Computed values

amorphous indium gallium oxide (In:Ga = 1:2 in atomic ratio) with interstitial hydrogen, structure 7, 180 atoms per cell, EF = EC, μ = ½E(H2) by HSE06 (remark: a learned potential made the glass; not checked against measurements) -> site-minimum formation energy, charge +1 -0.92 eV
amorphous indium tin oxide (In:Sn = 5:1 in atomic ratio) with interstitial hydrogen, structure 3, 155 atoms per cell, EF = EC, μ = ½E(H2) by r2SCAN (remark: a learned potential made the glass; not checked against measurements) -> site-minimum formation energy, charge +1 -1.85 eV, defect formation energy at the lowest-energy site (q = -1, only the hydride counted for q = -1) 1.05 eV, ΔEf of OH adjacent to two trapped electrons at its lowest-energy site (q = -1) 0.13 eV
amorphous gallium zinc oxide (Ga:Zn = 1:5 in atomic ratio) with interstitial hydrogen, structure 2, 150 atoms per cell, EF = EC, μ = ½E(H2) by DD-PBE0 (remark: a learned potential made the glass; not checked against measurements; includes a lasting rearrangement of the glass) -> ΔEf of OH adjacent to two trapped electrons at its lowest-energy site (q = -1) -0.50 eV
O-site vacancy in amorphous quaternary In–Ga–Zn–O, In:Ga:Zn = 4:1:1, structure 6, 174 atoms per cell, EF = EC, μ = ½E(O2) by HSE06 (relaxed in HSE06) (remark: a learned potential made the glass; not checked against measurements) -> site-minimum formation energy, charge +2 1.56 eV
amorphous indium tungsten oxide (In:W = 5:1 in atomic ratio) with interstitial hydrogen, structure 1, 165 atoms per cell, EF = EC, μ = ½E(H2) by DD-PBE0 (remark: a learned potential made the glass; not checked against measurements) -> site-minimum formation energy, charge +1 -0.65 eV, defect formation energy at the lowest-energy site (q = -1, only the hydride counted for q = -1) 0.03 eV